Computed values

| Compound | System | Method | Remark | Result |
|---|---|---|---|---|
| a parallel bilayer of GaSe-type AlS on GaS in AbbA CaaC stacking | sites lettered from the bottom, anions in capitals, strained to a common lattice | rev-vdW-DF2 with spin-orbit coupling | not checked against measurements | E_VBM − E_vac (top-side vacuum, k at 0.20 of Γ→K) -6.157 eV; contribution of layer 1 from the bottom to the valence band maximum 56 %; contribution of layer 2 from the bottom to the valence band maximum 44 %; CBM energy at the M point referenced to the top-surface vacuum level -4.328 eV; contribution of layer 1 from the bottom to the conduction band minimum 14 %; contribution of layer 2 from the bottom to the conduction band minimum 86 % |
| a bilayer of WSiGeN4 (N-Si-N-W-N-Ge-N from the bottom) in AbBcBbA BcCaCcB stacking | sites lettered from the bottom, anions in capitals | rev-vdW-DF2 | not checked against measurements | VBM relative to the vacuum level above -5.714 eV; conduction band minimum relative to the top vacuum level -4.448 eV |
| van der Waals heterobilayer of ZnCl2 (CdI2 structure) on PtS2, antiparallel, in AbC AcB stacking | sites lettered from the bottom, anions in capitals, strained to a common lattice | r²SCAN+rVV10 | not checked against measurements | E_VBM − E_vac (top-side vacuum, k at 0.25 of Γ→K) -6.460 eV; contribution of layer 1 from the bottom to the valence band maximum 97 %; contribution of layer 2 from the bottom to the valence band maximum 3 %; vacuum-aligned CBM (top-side vacuum, 0.46 of the way from Γ to M) -4.449 eV; contribution of layer 1 from the bottom to the conduction band minimum 99 %; contribution of layer 2 from the bottom to the conduction band minimum 1 % |
| GaSe-prototype AlS (one layer) over a polar α-In2Se3-prototype Ga2S3 monolayer | 1×1 on 1×1 cells, the polar layer strained to fit, the polar layer's dipole away from GaSe-type AlS, which lies on its sixfold side | rev-vdW-DF2 | not checked against measurements | VBM relative to the vacuum level above -6.338 eV; conduction band minimum relative to the top vacuum level -5.096 eV |
| monolayer AlSe (GaSe type) on monolayer HfSe2, antiparallel-stacked, AbC AccA | sites lettered from the bottom, anions in capitals, strained to a common lattice | rev-vdW-DF2 with spin-orbit coupling | not checked against measurements | E_VBM(Γ) − E_vac (top side) -5.433 eV; contribution of layer 1 from the bottom to the valence band maximum 100 %; contribution of layer 2 from the bottom to the valence band maximum 0.00 %; CBM energy at the M point referenced to the top-surface vacuum level -5.096 eV; contribution of layer 1 from the bottom to the conduction band minimum 99 %; contribution of layer 2 from the bottom to the conduction band minimum 1 % |
| parallel heterobilayer of MgBr2 on GaSe with AbbA CaB stacking | sites lettered from the bottom, anions in capitals, strained to a common lattice | optB86b-vdW | not checked against measurements | VBM relative to the vacuum level above -5.791 eV; conduction band minimum relative to the top vacuum level -3.957 eV |
| SnSSe (S/Sn/Se, bottom to top) atop monolayer PtSe2, AbC AcB stacking | sites lettered from the bottom, anions in capitals, strained to a common lattice | r²SCAN+rVV10 | not checked against measurements | E_VBM − E_vac (top-side vacuum, k at 0.38 of Γ→K) -5.542 eV; contribution of layer 1 from the bottom to the valence band maximum 92 %; contribution of layer 2 from the bottom to the valence band maximum 8 %; CBM energy at the M point referenced to the top-surface vacuum level -5.077 eV; contribution of layer 1 from the bottom to the conduction band minimum 2 %; contribution of layer 2 from the bottom to the conduction band minimum 98 % |
| SnSSe (S/Sn/Se, bottom to top) atop monolayer ZrSe2, AbC AcB stacking | sites lettered from the bottom, anions in capitals, strained to a common lattice | r²SCAN+rVV10 | not checked against measurements | E_VBM(Γ) − E_vac (top side) -5.620 eV; contribution of layer 1 from the bottom to the valence band maximum 100 %; contribution of layer 2 from the bottom to the valence band maximum 0.00 %; CBM energy at the M point referenced to the top-surface vacuum level -5.130 eV; contribution of layer 1 from the bottom to the conduction band minimum 1 %; contribution of layer 2 from the bottom to the conduction band minimum 99 % |
| AlInS2Se in a single α-In2Se3-type layer with bottom-up stacking S, Al, Se, In, S | the polar form is the one with its fourfold metal below, in the reversed form with its fourfold metal above, on the polar form's lattice | LDA | not checked against measurements | VBM relative to the vacuum level above -5.620 eV; conduction band minimum relative to the top vacuum level -4.244 eV |
| SnS2-supported HfSSe layer (Se-Hf-S bottom to top) in AbC AbC registry | sites lettered from the bottom, anions in capitals, strained to a common lattice | rev-vdW-DF2 | not checked against measurements | VBM relative to the vacuum level above -5.926 eV; conduction band minimum relative to the top vacuum level -5.405 eV |
| bilayer of MoSiGeN4 (N-Si-N-Mo-N-Ge-N from the bottom) on MoSiGeN4 (N-Ge-N-Mo-N-Si-N from the bottom) in AbBcBbA CbBaBbC stacking | sites lettered from the bottom, anions in capitals | optB86b-vdW | not checked against measurements | VBM relative to the vacuum level above -5.877 eV; conduction band minimum relative to the top vacuum level -4.540 eV |
| a bilayer of HfSSe (S-Hf-Se from the bottom) on HfSe2 in AbC BaC stacking | sites lettered from the bottom, anions in capitals, strained to a common lattice | LDA | not checked against measurements | VBM relative to the vacuum level above -5.584 eV; conduction band minimum relative to the top vacuum level -5.413 eV |
| 5-layer stack of InSe in AbbA CaaC AbbA BccB CaaC stacking | sites lettered from the bottom, anions in capitals | optB86b-vdW | not checked against measurements | VBM relative to the vacuum level above -5.570 eV; conduction band minimum relative to the top vacuum level -4.968 eV |
| monolayer ZrS2 on a polar monolayer of CuBiP2S6 | √3×√3 on 1×1 cells, rotated by 30°, the polar layer strained to fit, the polar layer's dipole towards ZrS2, which lies on its side with the Cu | optB86b-vdW | not checked against measurements | VBM relative to the vacuum level above -6.122 eV; conduction band minimum relative to the top vacuum level -5.467 eV |
| antiparallel-oriented AlS-on-HfS2 heterobilayer (GaSe-type AlS), AbC-BaaB | sites lettered from the bottom, anions in capitals, strained to a common lattice | optB86b-vdW | not checked against measurements | VBM relative to the vacuum level above -6.285 eV; conduction band minimum relative to the top vacuum level -5.340 eV |
| bilayer of GaSe-type Ga2SSe (Se-Ga-Ga-S from the bottom) on GaS in AbbA BaaB stacking | sites lettered from the bottom, anions in capitals, strained to a common lattice | LDA | not checked against measurements | VBM relative to the vacuum level above -6.112 eV; conduction band minimum relative to the top vacuum level -4.308 eV |